Computed values

HSE predicts that a N–Ge defect pair (N_{i}–Ge_{Si}) in silicon (Si) (M_tot = 1 μ_B at q = 0, M_tot = 0 μ_B at q = -1, metastable state at q = -1) (remark: such energies were too low in their lab check) has a vertical photoionization energy (electron release from charge -1) of 0.34 eV and a vertical emission energy if radiative (hole capture at charge -1) of 0.80 eV. HISS gives a F-on-O substitution (F_{O}) in m-zirconium dioxide (3-coordinate O site, mean O–Zr bond length 2.09 Å, spin-only moments 0 μB (charge +1) and 1 μB (charge 0)) (remark: such values missed their lab check) a vertical photoionization energy (electron release from charge 0) of 1.28 eV. HISS gives a Tc-on-Si substitution (Tc_{Si}) in alpha-quartz silicon dioxide (total spin moment of 4 μB in the -1 charge state and 3 μB in the -2 charge state) (remark: such values missed their lab check) a vertical photoionization energy (electron release from charge -2) of 2.08 eV and a vertical emission energy if radiative (hole capture at charge -2) of 6.89 eV. HISS gives a H–vacancy defect pair (H_{i}–V_{O}) in HZO (HfZrO4) (Pc, #7) (O site, CN = 2 Hf + 2 Zr, ⟨d⟩ = 2.19 Å, M = 1 μB (q = 0) and 0 μB (q = -1), metastable geometry for q = 0) (remark: one charge is never the lowest (negative U); such values missed their lab check) a vertical photoionization energy (electron release from charge -1) of 2.18 eV. HISS gives a Cu-on-Si substitution (Cu_{Si}) in zinc-blende SiGe (chemically ordered alloy, total spin moment of 1 μ_B in the -2 charge state and 0 μ_B in the -3 charge state) (remark: such values missed their lab check) a vertical photoionization energy (electron release from charge -3) of 0.27 eV, a vertical emission energy if radiative (hole capture at charge -3) of 1.09 eV and a vertical photoionization energy (hole release from charge -2) of 1.34 eV. r²SCAN gives a Sb-on-Y substitution (Sb_{Y}) in bixbyite yttria (6-coordinate Y site, mean Y–O bond length 2.28 Å, spin-only moments 1 μB (charge -3) and 0 μB (charge -4)) (remark: it has rearranged away from the named sites; one charge is never the lowest (negative U); the same atoms are lower as another defect; such energies were too low in their lab check) a vertical photoionization energy (electron release from charge -4) of 1.31 eV. HISS gives Te on O's site in bixbyite In2O3 (Ia-3) (net spin 0 μB at charge +2 and 1 μB at charge +1) (remark: one charge is never the lowest (negative U); such values missed their lab check) a vertical photoionization energy (electron release from charge +1) of 2.09 eV. HISS gives Ta on Al's site in alpha-Al2O3 (R-3c) (net spin 3 μB at charge -1 and 2 μB at charge -2) (remark: such values missed their lab check) a vertical photoionization energy (electron release from charge -2) of 3.30 eV and a vertical emission energy if radiative (hole capture at charge -2) of 6.14 eV. HISS predicts that Cu on Ti's site in rutile TiO2 (P42/mnm) (net spin 3 μB at charge 0 and 2 μB at charge -1) (remark: the same atoms are lower as another defect; depends on the cell's size; the host also self-traps holes; such values missed their lab check) has a vertical photoionization energy (hole release from charge 0) of 2.14 eV. r²SCAN predicts that a Ni-on-Mg substitution (Ni_{Mg}) in magnesia (MgO) (total spin moment of 2 μB in the 0 charge state and 1 μB in the -1 charge state) (remark: such energies were too low in their lab check) has a vertical photoionization energy (electron release from charge -1) of 2.14 eV and a vertical emission energy if radiative (hole capture at charge -1) of 3.55 eV.